TaMo3Se7Te (P3m1)
functional: SevenNet-l3i5 (machine-learned potential)
remark: doubtful: it includes the strain energy of another functional's geometry
formation energy: -0.65 eV/atom

Pd₃LaGe (#74)
functional: PET-OMat-S (machine-learned potential)
formation energy: -0.74 eV/atom

Pb₂PdLa (#63)
functional: vdW-DF
remark: doubtful: it includes the strain energy of another functional's geometry
formation energy: -0.38 eV/atom

CrGe₂ (#180)
functional: PET-OMat-S (machine-learned potential)
formation energy: 0.12 eV/atom

WHfSi₂C₄ (#156), P3m1-type order, 30% pairs of dissimilar atoms
functional: MS-PBEl
formation energy: 0.17 eV/atom

Al₂AgCuS₃Te (#8)
functional: MACE-MPA-0+D3(BJ) (machine-learned potential)
formation energy: -0.64 eV/atom

Co₉FeCr₂N₃ (#164)
functional: SevenNet-l3i5 (machine-learned potential)
formation energy: 0.00 eV/atom

Hf3Ni3Ge2Si (P-62m)
functional: DFT-LDA
remark: doubtful: it includes the strain energy of another functional's geometry
formation energy: -0.80 eV/atom